PET-OMat-S (machine-learned potential) predicts that W3TiHf2C2 (P3m1) (under biaxial strain of +2.25% in the (0001) plane) has a volume of 15.5 Å³ per atom.
DFT (PBEsol) predicts that PbPr2Sc2O7 (I4/mmm) (at 4 GPa) has a lattice constant a of 3.971 Å, a lattice constant c of 20.38 Å, a density of 7.138 g/cm³, a mean distance to the nearest neighbour of 2.124 Å, a shortest distance from Pb to its first shell of neighbours of 2.808 Å and a longest distance from Pb to its first shell of neighbours of 3.033 Å.